DFT results

Al [Fm$\bar{3}$m, no. 225], freestanding nanowire (growth direction [110], diameter 1.47 nm), 30 atoms per unit cell
functional: PBEsol on rescaled r2SCAN geometries
remark: this method missed its lab check on elements' work functions
work function: 4.19 eV

Si–Si bond rupture in aqueous medium with H$_{3}$PO$_{4}$ as the etching species (silicon represented by the cluster Si(OH)$_{3}$–SiH$_{3}$), associative pathway, 3 additional explicit waters, etchant concentration 1 mol/L
functional: ωB97M-V/C-PCM//B3LYP-D4
remark: this method missed its lab check; in ωB97M-V/SMD it lies below a neighboring minimum, so is no barrier from that side; the vibrations don't confirm a saddle
Gibbs energy of the first transition state relative to the separated reactants (Si-O forms, 25 °C): 46.2 kJ/mol

InGaZnO$_{4}$ quenched into the amorphous state at 270 K ps⁻¹, O atom (bonded to 2 In and 1 Zn at 1.91 to 2.07 Å), defect-free, melt-quenched sample 2
functional: DFT (r2SCAN)
remark: such values missed their lab check; a learned potential made the glass
quadrupole coupling C_Q of ¹⁷O: 4.60 MHz
field-gradient asymmetry η: 0.64

AlN (aluminum nitride), carbon substituting for aluminum (C$_{Al}$), charge +2, spin 1/2, about Cs symmetry, nucleus: N with 4 Al at 1.87 to 1.91 Å, 2.89 Å from the atom with the most spin, mean of 2 alike
functional: hybrid DFT (HSE06)
isotropic ¹⁴N hyperfine coupling a: 3.58 MHz
axial ¹⁴N hyperfine coupling b (A∥ = a + 2b): 2.25 MHz
quadrupole coupling eQVzz/h of ¹⁴N: 0.06 MHz
net spin on the atom (in its Voronoi cell): 0.038 electrons
net s spin on the atom (in its PAW sphere): 0.002 electrons
net p spin on the atom (in its PAW sphere): 0.028 electrons

gas-phase reaction TaCl2(OiPr)3 → TaCl(OiPr)3 + Cl
functional: ωB97M-V//PBE0-D3(BJ)
bond dissociation enthalpy at 298 K: 435.6 kJ/mol
Gibbs energy of reaction at 298 K and 1 bar: 392 kJ/mol
Gibbs energy of reaction at 500 K and 1 bar: 361 kJ/mol
Gibbs energy of reaction at 700 K and 1 bar: 331 kJ/mol

amorphous indium gallium zinc oxide with an atomic ratio of In:Ga:Zn = 5:1:3, O atom (neighbours Ga at 1.81 Å (which has 4 O), Zn at 1.94 Å (4 O), In at 2.27 Å (5 O); 2.98 Å from the defect) at an O vacancy (charge +1; the missing O was bonded to 4 In; nearest metals In at 2.0 Å, In at 2.0 Å, In at 2.3 Å, In at 3.6 Å and In at 3.7 Å)
functional: HSE06 on r2SCAN geometries
remark: not checked against measurements; a learned potential made the glass; it may ionize in a larger cell; this form is never the stable one in HSE06
isotropic ¹⁷O hyperfine coupling: -52.7 MHz
principal ¹⁷O hyperfine value (smallest in size): -44.1 MHz
principal ¹⁷O hyperfine value (middle in size): -44.4 MHz
principal ¹⁷O hyperfine value (largest in size): -69.6 MHz

Al(C2H5)2(CH3O) adsorbed on Al-terminated Al3Ta(110)
functional: r2SCAN+rVV10//rev-vdW-DF2
remark: the same calculation in rev-vdW-DF2 missed its lab check on binding energies; some starts fell apart, so it may be short-lived
harmonic free energy of adsorption at 10 Pa (200 °C): -0.89 eV
harmonic free energy of adsorption at 10 Pa (300 °C): -0.59 eV
harmonic free energy of adsorption at 10 Pa (400 °C): -0.29 eV

amorphous indium gallium zinc oxide with an atomic ratio of In:Ga:Zn = 4:1:1, In atom (bonded to 6 O; 3.58 Å from the defect) at interstitial H (charge -1; as H on metal; nearest metals In at 1.9 Å, In at 2.0 Å, Ga at 2.8 Å, In at 3.0 Å and In at 3.1 Å)
functional: DFT (r2SCAN)
remark: not checked against measurements; a learned potential made the glass; usually not the lowest form at this charge; without the cell's charged background, about 0.2 eV higher per unit of positive charge; with the core hole its sign may differ
initial-state In 1s binding-energy shift (relative to its element's mean in the defect-free film): -0.29 eV
initial-state In 1s binding-energy shift (relative to the same atom without the defect): -0.30 eV

gaseous RhOBr, name: bromooxorhodium
functional: ωB97M-V//ωB97X-D3(BJ)
remark: not checked against measurements
vertical electron affinity: 2.47 eV
adiabatic electron affinity: 3.06 eV
anion vertical detachment energy: 3.28 eV

Zr vacancy on Si-terminated C49 ZrSi2(021), bulk-truncated surface
functional: RPBE + transition-state theory with r2SCAN vibrations
remark: the same calculation in r2SCAN missed its lab check on pure metals' adatoms; its lowest form is Si vacancy plus Si on Zr's site; a lower path may exist; a lower form of the defect may exist; may not be converged with the cell's size; another, rearranged cut of this plane is lower; this ideal face wouldn't be stable in equilibrium; an unusually large prefactor, for which the harmonic approximation is untested
log10 of the defect's own diffusion coefficient in cm²/s at 300 °C (along [100]): -23.2
log10 of the surface mass-transport diffusivity δD in cm³/s at 100 °C (along [100], stoichiometric crystal): -55.4
log10 of the surface mass-transport diffusivity δD in cm³/s at 300 °C (along [100], stoichiometric crystal): -38.8
log10 of the surface mass-transport diffusivity δD in cm³/s at 400 °C (along [100], stoichiometric crystal): -34.2

GaN [P63mc], Y on Ga's site at the inversion domain boundary of the type IDB* on (10-10), charge 0
functional: HSE06 on r2SCAN geometries
remark: not checked against measurements
segregation energy (on the site nearest the fault plane, negative if bound): -0.134 eV

gas-phase ion-pair formation e⁻ + SeH(NMe2) → SeH⁻ + NMe2⁺ + e⁻
functional: CCSD(T)//ωB97X-D3(BJ)
remark: not checked against measurements; a ground state's spin is unsure; the ion is taken intact, though it has a lower isomer
thermochemical threshold energy at 0 K: 8.87 eV

interstitial H in a stack of orthorhombic Hf0.5Zr0.5O2 between W(001) electrodes, 1.5 Å from the electrode's outer plane at interface 2, 7.5×10¹³ per cm²
functional: hybrid DFT (HSE06)
remark: one site in one model
number of Bader electrons that the electrode gains from the defect: -0.39
Bader charge of the H atom: -0.59 e

gas-phase dissociative ionization e⁻ + Si(iBu)F3 → Si(iBu)F2 + F⁺ + 2 e⁻
functional: PBE0-D3(BJ)//ωB97X-D3(BJ)
remark: not checked against measurements
thermochemical threshold energy at 0 K: 24.20 eV

trivalent silicon defect bonded to two Si atoms and one O atom near the interface of Al-doped HfO$_{2}$/SiO$_{2}$ on Si(001), 0.5 Å from the bottom SiO$_{2}$/Si(001) interface (interface 4), on the Si side
functional: TASK
remark: one site in one model; one charge is only metastable; the same calculation in HSE06 failed its lab check
transition level above valence band of Si (+1/0): -0.16 eV

amorphous In-Zn-O with In:Zn = 1:2, O atom (of those within 4 Å) whose 1s level changes most at an O vacancy (charge +2)
functional: DFT (r2SCAN)
remark: such values missed their lab check; a learned potential made the glass; some sites aren't minima in HSE06; some sites include a lasting rearrangement of the glass
size of the quadrupole coupling C_Q of ¹⁷O (mean over 8 sites): 3.51 MHz
size of the quadrupole coupling C_Q of ¹⁷O (lowest of 8 sites): 1.49 MHz
size of the quadrupole coupling C_Q of ¹⁷O (highest of 8 sites): 5.50 MHz
scatter (1σ) of the size of the quadrupole coupling C_Q of ¹⁷O (over 8 sites): 1.33 MHz